DFT results

intermetallic SrMgScCd (space group P4mm), (110) slab, 5.2 Å thick layer by LDA => average distance from each atom to its closest neighbor 2.923 Å, slab thickness between the outermost nuclei 3.103 Å, closest atom–atom distance 2.758 Å
intermetallic TaW2 (space group Fmmm), (001) slab, 13.5 Å thick layer by PBEsol => average distance from each atom to its closest neighbor 2.713 Å, slab thickness between the outermost nuclei 11.17 Å, closest atom–atom distance 2.700 Å
GaTa4Se8 (gallium tantalum selenide) (space group F-43m), (001) slab, 15.5 Å thick layer by PBEsol => average distance from each atom to its closest neighbor 2.487 Å, slab thickness between the outermost nuclei 13.36 Å, closest atom–atom distance 2.441 Å
LuS (lutetium sulfide), (001) film, thickness of about 11 Å, with substitution of the outermost Lu by Zr by PBEsol => average distance from each atom to its closest neighbor 2.599 Å, separation of the outermost nuclei along the surface normal 8.451 Å, distance from a substituted site to the nearest host atom in the film 2.512 Å
In2GaAs2Sb (space group Imm2), (010) slab, 13.1 Å thick layer by PBE => average distance from each atom to its closest neighbor 2.593 Å, slab thickness between the outermost nuclei 11.25 Å, closest atom–atom distance 2.507 Å
MgHgSeTe (space group R3m), (11-20) slab, 6.7 Å thick layer by PBEsol => average distance from each atom to its closest neighbor 2.650 Å, slab thickness between the outermost nuclei 5.157 Å, closest atom–atom distance 2.524 Å
ZrSSe (space group P6_3mc), sheet, number of layers: 1 by PBE+D3(BJ) => average distance from each atom to its closest neighbor 2.617 Å, separation of the outermost nuclei along the surface normal 3.262 Å, lattice parameter a 3.597 Å
ScInN2 (scandium indium nitride) (space group P3m1), (11-20) slab, 3.5 Å thick layer by PBEsol => average distance from each atom to its closest neighbor 2.017 Å, slab thickness between the outermost nuclei 2.085 Å, closest atom–atom distance 1.992 Å
Cr3Si (chromium silicide) (space group Fm-3m), (110) slab, 6.0 Å thick layer by PBEsol (remark: doubtful) => average distance from each atom to its closest neighbor 2.412 Å, slab thickness between the outermost nuclei 4.269 Å, closest atom–atom distance 2.345 Å
3R-LaCuO2, (11-20) slab, 7.6 Å thick layer by r2SCAN => average distance from each atom to its closest neighbor 1.921 Å, slab thickness between the outermost nuclei 5.453 Å, closest atom–atom distance 1.786 Å
MnP-type PdSi (space group Pnma), (010) slab, 6.9 Å thick layer by PBE => average distance from each atom to its closest neighbor 2.397 Å, slab thickness between the outermost nuclei 4.911 Å, closest atom–atom distance 2.372 Å
Zn2SSe (space group Pmc2_1), (010) slab, 6.8 Å thick layer by PBE => average distance from each atom to its closest neighbor 2.369 Å, slab thickness between the outermost nuclei 4.985 Å, closest atom–atom distance 2.334 Å
rock-salt InN (space group Fm-3m), (110) surface, 4.9 Å film by PBEsol => average distance from each atom to its closest neighbor 2.272 Å, slab thickness between the outermost nuclei 3.237 Å, closest atom–atom distance 2.237 Å
NaGdSSe (space group R3m), (11-20) slab, 4.1 Å thick layer by PBEsol => average distance from each atom to its closest neighbor 2.642 Å, slab thickness between the outermost nuclei 2.423 Å, closest atom–atom distance 2.559 Å
Si3C2Ge (space group I-4m2), (100) surface, 4.9 Å film by PBEsol => average distance from each atom to its closest neighbor 1.954 Å, slab thickness between the outermost nuclei 4.653 Å, closest atom–atom distance 1.826 Å
MnNi2Ge2 (manganese nickel germanide) (space group Cmcm), (001) slab, 9.9 Å thick layer by PBE => average distance from each atom to its closest neighbor 2.387 Å, slab thickness between the outermost nuclei 7.986 Å, closest atom–atom distance 2.334 Å
TlBiS2 (thallium bismuth sulfide) (space group R-3m), (11-20) slab, 8.3 Å thick layer by PBE => average distance from each atom to its closest neighbor 2.721 Å, slab thickness between the outermost nuclei 6.720 Å, closest atom–atom distance 2.579 Å
WMo3O12 (tungsten molybdenum oxide) (space group Amm2), sheet, 2L by rev-vdW-DF2 => average distance from each atom to its closest neighbor 1.805 Å, separation of the outermost nuclei along the surface normal 13.63 Å, average layer spacing d_avg 7.253 Å
PtGe2 (platinum germanide) (space group Pnnm), (100) slab, 11.7 Å thick layer by PBE => average distance from each atom to its closest neighbor 2.482 Å, slab thickness between the outermost nuclei 10.73 Å, closest atom–atom distance 2.462 Å
Si3CGe2 (space group I-4m2), (100) slab, 7.3 Å thick layer by PBE => average distance from each atom to its closest neighbor 2.154 Å, slab thickness between the outermost nuclei 6.394 Å, closest atom–atom distance 1.855 Å
CdZnO2 (space group Cm), (010) surface, 5.1 Å film by r2SCAN => average distance from each atom to its closest neighbor 1.971 Å, slab thickness between the outermost nuclei 3.606 Å, closest atom–atom distance 1.870 Å
MgO (magnesium oxide) (space group Fm-3m), (001) slab, 12.7 Å thick layer by PBE => average distance from each atom to its closest neighbor 2.120 Å, slab thickness between the outermost nuclei 10.69 Å, closest atom–atom distance 2.107 Å
Zn, (10-10) film, thickness of about 12 Å, with substitution of the outermost Zn by Ga by PBE => average distance from each atom to its closest neighbor 2.656 Å, distance from a substituted site to the nearest host atom in the film 2.883 Å
NbTe4 (niobium telluride) (space group P4/mcc), (110) slab, 9.4 Å thick layer by PBE => average distance from each atom to its closest neighbor 2.859 Å, slab thickness between the outermost nuclei 8.492 Å, closest atom–atom distance 2.828 Å
TaMoN2 (tantalum molybdenum nitride) (space group P-3m1), (10-10) slab, 5.0 Å thick layer by PBE => average distance from each atom to its closest neighbor 2.121 Å, slab thickness between the outermost nuclei 3.771 Å, closest atom–atom distance 2.104 Å
intermetallic PtNiCuAl2 (space group P3m1), (11-20) slab, 6.1 Å thick layer by PBEsol => average distance from each atom to its closest neighbor 2.431 Å, slab thickness between the outermost nuclei 4.120 Å, closest atom–atom distance 2.344 Å
Be3CdS3Se (space group R3m), (11-20) slab, 5.4 Å thick layer by PBEsol => average distance from each atom to its closest neighbor 2.129 Å, slab thickness between the outermost nuclei 4.730 Å, closest atom–atom distance 2.022 Å
VSnSSe3 (space group Cm), sheet, number of layers: 1 by PBE+D3(BJ) => average distance from each atom to its closest neighbor 2.471 Å, separation of the outermost nuclei along the surface normal 3.105 Å, lattice parameter a 3.483 Å, b 6.531 Å
BeZnSTe (space group Cm), (010) slab, 5.8 Å thick layer by PBEsol => average distance from each atom to its closest neighbor 2.217 Å, slab thickness between the outermost nuclei 4.538 Å, closest atom–atom distance 2.027 Å
rock-salt TiN (space group Fm-3m), (001) surface, 6.4 Å film by PBE => average distance from each atom to its closest neighbor 2.060 Å, slab thickness between the outermost nuclei 4.376 Å, closest atom–atom distance 1.990 Å
AgCoGaO3 (space group Pmn21), (100) surface, 6.0 Å film by PBE => average distance from each atom to its closest neighbor 1.986 Å, slab thickness between the outermost nuclei 4.810 Å, closest atom–atom distance 1.821 Å
intermetallic Fe5Ni (space group Cmmm), (010) slab, 6.0 Å thick layer by PBE => average distance from each atom to its closest neighbor 2.447 Å, slab thickness between the outermost nuclei 3.993 Å, closest atom–atom distance 2.435 Å